Calculated properties

1. MgFeTi4O8 (F-43m): PBEsol computed band gap 0.0 eV
2. In2Ga2Se3Te (P3m1, No. 156): LDA energy of formation -0.4 eV/atom